DFT results

## Sr2HfS3 in P63/mmc
r²SCAN+rVV10 results
ΔHf: -2.0 eV atom⁻¹

## Zr2Sb2O7 in P42/ncm
r2SCAN results
ΔHf: -2.6 eV atom⁻¹

## AgCuFe2Te4 in I-4
r²SCAN+rVV10 results
ΔHf: 0.0 eV atom⁻¹

## Ti2Zn3Si in Cmcm
PBEsol results
ΔHf: -0.4 eV atom⁻¹

## Sb2TeO8 in P-1, spin polarisation off
r2SCAN results
ΔHf: -1.1 eV atom⁻¹

## TaFe7C in Cmmm
r2SCAN results
ΔHf: 0.1 eV atom⁻¹

## Sn2WO4 in Pnc2
r²SCAN+rVV10 results
ΔHf: -1.7 eV atom⁻¹

## ScNbOSe3 in Pnma
r²SCAN+rVV10 results
ΔHf: -1.7 eV atom⁻¹

## LaTiAs2 in Cmcm
r²SCAN+rVV10 results
ΔHf: -1.1 eV atom⁻¹

## Ba3La2Sb4 in P-1
r2SCAN results
ΔHf: -1.4 eV atom⁻¹

## Mg2Cr5C3 in P21/m
r2SCAN results
ΔHf: 0.1 eV atom⁻¹

## Ti11Co2NiC11 in P4/mmm
r2SCAN results
ΔHf: -0.8 eV atom⁻¹

## LiZrNTe in P3m1
r²SCAN+rVV10 results
ΔHf: -1.2 eV atom⁻¹

## Ru3B in P6322
r2SCAN results
ΔHf: 0.2 eV atom⁻¹

## Ni3GeS5 in P21
r²SCAN+rVV10 results
ΔHf: -0.4 eV atom⁻¹

## niobium diphosphide (NbP2) in P21/c, spin polarisation off
r²SCAN+rVV10 results
ΔHf: -0.6 eV atom⁻¹